First-principles data

Pb2La2O7 (Fd-3m)
functional: r²SCAN
theoretical density: 8.00 g/cm3
E_compound − E_competing phases: -112 meV per atom
cohesive energy: 5.36 eV/atom

trigonal KZnGaP2 (P3m1), temperature: 300
functional: Boltzmann equation in PET-MAD, on a structure that the potential relaxed and DFT didn't
MLIP-BTE ⟨κ_lat⟩ at room temperature: 4.94 W m⁻¹ K⁻¹
largest eigenvalue of the κl tensor at room temperature (MLIP + BTE): 6.42 W m⁻¹ K⁻¹
LTC in the most thermally resistive direction at room temperature from the phonon Boltzmann equation with MLIP force constants: 1.98 W m⁻¹ K⁻¹
highest-to-lowest directional ratio of lattice thermal conductivity κl at room temperature obtained by solving the BTE with a machine learning potential (MLP): 3.25
orientation-averaged phonon thermal conductivity at room temperature excluding phonon-isotope scattering (BTE with MLIP force constants): 5.07 W m⁻¹ K⁻¹
mode-averaged relative phonon linewidth ⟨Γ/ω⟩ (MLFF + BTE, 300 K): 2.7 %

rhombohedral AlPBr5Cl3 (R3)
functional: r2SCAN+D4
magnetic moment per atom: 0.0 μ_B/atom

trigonal Cs2ThBr6 (P-3m1)
functional: r2SCAN+rVV10
volume per atom: 38 A^3/atom

rhombohedral TlLaCd3Se5 (R3m)
functional: r2SCAN+rVV10, averaged at 300 K
mean hole effective mass mh*: 0.79 m0

cubic Rh2ZrPb (Fm-3m)
functional: a learned potential, which relaxed it where DFT didn't
MLIP-optimized volume: 17.25 A^3/atom
ML-potential formation energy at its own relaxed geometry: -0.552 eV/atom
energy relative to competing phases after MLIP-only relaxation: 76 meV per atom

trigonal Mg9Se8I2 (P-3m1)
functional: DD-RSH-CAM with spin-orbit coupling
calculated band gap: 3.5 eV

monoclinic NaTaB2O6 (Cm)
functional: HSE06
remark: without LO-TO splitting
maximum zone-center phonon frequency (no LO-TO splitting): 1407 cm⁻¹